Computed values

crystal & symmetry & case & theory & result \\
\hline
Bi2CoNiO6 & P4mm & - & rev-vdW-DF2 & E_form -1.16 eV per atom \\
MoOSe & P4/nmm & - & LDA (VWN) & near-Fermi-level density of states (DOS, window half-width ≈ 0.2 eV) 0.569 states/eV per atom \\
TiWO5 & Pmn21 & applied [010]–[100] shear of +2.25% & DFT-r2SCAN & total energy per atom referenced to zero strain 1.266 meV/atom; shear stress 1.364 GPa \\
YSc2N3 & C2/m & (100) plane strained biaxially by +1% & DFT-PBE & V/N 12.8 A^3/atom \\
Hf5NbN6 & P-3m1 & - & MACE-MPA-0 (machine-learned potential) & arithmetic mean of the Voigt and Reuss shear moduli 123.8 GPa; isotropic Young's modulus in the Voigt–Reuss–Hill (VRH) scheme 323.8 GPa; elastic constant C11 436.6 GPa; elastic constant C12 190.8 GPa; elastic constant C13 215.1 GPa; elastic constant C33 410.6 GPa \\
NiClBr & - & nanosheet & DFT-r2SCAN & net magnetic moment μ 0.67 μB/atom \\
MoTe2 & - & sheet, +1.5% uniaxial strain in its plane, at right angles to a shortest lattice vector & DFT-r2SCAN & near-Fermi-level density of states (DOS, window half-width ≈ 0.2 eV) 0.216 states/eV per atom \\
Sc3C2Br & P-3m1 & on the lattice of Sc3C2Cl & WC & average electron effective mass 0.28 m0 \\